Computed values

* Eu<sub>2</sub>RuH<sub>6</sub> (space group Fm-3m), (110)-oriented surface, 5.2 Å slab: HSE06 total magnetic moment per atom 1.56 μB/atom
* SrCaSb (space group I4/mmm): MACE-MPA-0 (machine-learned potential) atomic volume 34.8 Å3/atom
* ordered Sn<sub>0.5</sub>Ge<sub>0.25</sub>Si<sub>0.25</sub> (space group P6<sub>3</sub>mc), neutral Si<sub>Sn</sub> center (next to 1 Si and 3 Sn), 32-atom supercell: MGGAC density of states within about 0.4 eV of the Fermi energy 0.105 states/eV per atom
* HfZrCTe (space group P-3m1), (11-20)-oriented surface, 5.2 Å slab: MACE-MPA-0 (machine-learned potential) surface energy γ 1.49 J/m²
* Sr<sub>2</sub>Sc<sub>2</sub>O<sub>5</sub> (space group C2/m): r2SCAN+rVV10 electron effective mass 0.86 mₑ
* Lu3ScIn2F14 (space group Imm2): HSE06 median of the optical transition energies 10.66 eV
* CrIr<sub>2</sub>Ru<sub>3</sub> (space group Amm2): PBEsol density of states within about 0.4 eV of the Fermi energy 0.827 states/eV per atom, formation energy referenced to the Amm2 phases of CrRu<sub>5</sub> and CrIr<sub>5</sub> -64.81 meV/atom
* URhIn (space group P-62m), (10-10)-oriented surface, 18.5 Å slab: LDA vacuum work function 3.59 eV
* Sc<sub>2</sub>Te<sub>3</sub> (space group R-3c), (0001)-oriented surface, 6.6 Å slab: LDA (remark: doubtful: it includes the strain energy of another functional's geometry) surface energy γ 0.81 J/m²
* YbOs<sub>2</sub> (space group P6<sub>3</sub>/mmc), Sr<sub>Yb</sub> center, 1 in every 12 substituted: PBEsol energy of substitution 1.82 eV
* Cu<sub>2</sub>MoCl<sub>6</sub> (space group R3): r2SCAN+D3(BJ) density of states within about 0.2 eV of the Fermi energy 0.539 states/eV per atom, spin polarization P close to the Fermi level 99.99 %, highest spin moment of any atom 1.796 μB
* TiCu<sub>9</sub>In<sub>2</sub> (space group C2/m), neutral Ti<sub>In</sub> center, 36-atom cell, μ<sub>i</sub> = μ<sub>i</sub>(pure element): HSE06 (remark: doubtful: it includes the strain energy of another functional's geometry) defect formation enthalpy ΔH<sub>f</sub> -0.09 eV
* NiAl<sub>5</sub>, film, in (110) orientation,, film thickness ~8 Å: MS-B86bl calculated energy band gap 0.00 eV
* ScGaO3 (space group C2/c), (001) surface, 5.3 Å film: PBEsol E<sub>vac</sub> − E<sub>CBM</sub> 3.25 eV
* HfZrCN (space group I-4m2), (100)-oriented surface, 11.5 Å slab: MS1 (remark: doubtful) density of states within about 0.2 eV of the Fermi energy 0.186 states/eV per atom
* ordered PbS<sub>0.25</sub>Se<sub>0.25</sub>Te<sub>0.5</sub> (space group Pm), neutral V<sub>Pb</sub> center (next to 1 S), 32-atom supercell: r²SCAN largest displacement of a host atom 0.496 Å